DFT-HSE06 run on cubic yttrium oxide, hafnium–fluorine complex (HfY–FO), charge -1, spin 1/2, on the Y site with 6 O at a mean 2.28 Å, about C1 symmetry, nucleus: Y with 6 O at 2.23 to 2.36 Å, 3.76 Å from the atom with the most spin (remark: hardly checked against measurements for such a metal; the orbital term is left out, and may be large; the isotropic part lacks core polarization) finished: smallest-magnitude principal component of A(⁸⁹Y) = -14.8 MHz, ⁸⁹Y principal hyperfine coupling constant (intermediate in magnitude) = -15.7 MHz, ⁸⁹Y hyperfine A-tensor eigenvalue of largest magnitude = -22.7 MHz